Simulation summary

FeF3 in its bulk form in R-3c, etch reaction FeF3(s) + Hacac(g) → FeF2(acac)(g) + HF(g) by HSE06-D3(BJ)//r²SCAN+rVV10 (remark: only r2SCAN+rVV10 has a lab check's verdict) => overall ΔE per removed atom 1.58 eV
α-AlF3 (11-20), reaction Al* + 3 F* + 2 HBr(g) → Al vacancy + AlFBr2(g) + 2 HF(g) at a top Al atom (originally bonded to 5 F), 1.39 nm² surface cell by RPBE//r²SCAN+rVV10 (remark: r2SCAN+rVV10 missed its lab check on which materials etch) => overall ΔE per removed atom 2.62 eV
CaF2(111), reaction Ca* + 2 F* + 2 HI(g) → Ca vacancy + CaI2(g) + 2 HF(g) at a top Ca atom (originally bonded to 7 F), 1.52 nm² surface cell by rev-vdW-DF2//r²SCAN+rVV10 (remark: r2SCAN+rVV10 missed its lab check on which materials etch) => overall ΔE per removed atom 5.61 eV
GaF3 in its bulk form in R-3c, etch reaction GaF3(s) + 3 H2(g) → GaH3(g) + 3 HF(g) by rev-vdW-DF2//r²SCAN+rVV10 (remark: only r2SCAN+rVV10 has a lab check's verdict) => overall ΔE per removed atom 4.06 eV
m-ZrO2(-111) fluorinated to 18.0 F per nm², reaction Zr* + 4 F* + 2 Htfac(g) → Zr vacancy + ZrF2(tfac)2(g) + 2 HF(g) (tfac = trifluoroacetylacetonate) at a top Zr atom (originally bonded to 6 F; already out on the surface, 6.4 Å from its lattice site), surface: rebuilt, cell area: 1.33 nm² by HSE06-D3(BJ)//r²SCAN+rVV10 (remark: r2SCAN+rVV10 missed its lab check on which materials etch; the surface has many rebuilt forms, and lower ones may exist; the surface is metastable, as it has a lower form) => overall ΔE per removed atom 2.09 eV
fluorinated rutile SnO2(110), with 9.3 F per nm², reaction Sn* + 4 F* + Hdmae(g) → Sn vacancy + SnF3(dmae)(g) + HF(g) (dmae = 2-dimethylaminoethoxide) at a top Sn atom (originally bonded to 5 O and 1 F), 1.29 nm² cell by ωB97M-V//r²SCAN+rVV10 (remark: r2SCAN+rVV10 missed its lab check on which materials etch; sensitive to the slab's thickness) => overall ΔE per removed atom 5.14 eV
bulk ScF3 in Pm-3m, etch reaction ScF3(s) + 2 Hacnac(g) → ScF(acnac)2(g) + 2 HF(g) (acnac = 4-iminopent-2-en-2-olate) by r²SCAN+rVV10 => overall ΔE per removed atom 3.11 eV
LaCl3(10-10), reaction La* + 3 Cl* + 3 HNMe2(g) → La vacancy + La(NMe2)3(g) + 3 HCl(g) at a top La atom (originally bonded to 8 Cl), 1.96 nm² surface cell by RPBE//r²SCAN+rVV10 (remark: r2SCAN+rVV10 missed its lab check on which materials etch) => overall ΔE per removed atom 6.66 eV
CuCl2 in its bulk form in C2/m, etch reaction CuCl2(s) + 2 PEt3(g) → CuCl2(PEt3)2(g) by r²SCAN+rVV10 => overall ΔE per removed atom -1.24 eV
SrF2(111), reaction Sr* + 2 F* + 2 iPrOH(g) → Sr vacancy + Sr(OiPr)2(g) + 2 HF(g) at a top Sr atom (originally bonded to 7 F), 1.29 nm² surface cell by HSE06-D3(BJ)//r²SCAN+rVV10 (remark: r2SCAN+rVV10 missed its lab check on which materials etch) => overall ΔE per removed atom 7.97 eV
fluorinated (111) surface of cubic bixbyite In2O3, 3.4 F atoms/nm², reaction In* + 3 F* + NH3(g) → In vacancy + InF2(NH2)(g) + HF(g) at a top In atom (originally bonded to 3 O and 3 F), 1.78 nm² surface cell by HSE06-D3(BJ)//r²SCAN+rVV10 (remark: r2SCAN+rVV10 missed its lab check on which materials etch) => overall ΔE per removed atom 6.43 eV
α-PdCl2(110), reaction Pd* + 2 Cl* + 2 H2(g) → Pd vacancy + PdH2(g) + 2 HCl(g) at a top Pd atom (originally bonded to 4 Cl), 1.55 nm² cell by r²SCAN+rVV10 (remark: this method missed its lab check on which materials etch) => overall ΔE per removed atom 5.70 eV